Calculated properties

| formula | theory | Hf-H distance in the transition state (breaking bond) [Å] | magnitude of the transition state's imaginary frequency (rigid slab) [cm-1] | net Bader charge on the adsorbate in the transition state [e] | zero-point correction to the forward barrier [eV] |
|---|---|---|---|---|---|
| reaction HfH(cyclo[CCHCHCHCH])CpCl* → Hf(cyclo[CCHCHCHCH])CpCl* + H* on Hf/N-terminated HfN(100) | rev-vdW-DF2 | 3.14 | 274 | -1.32 | -0.07 |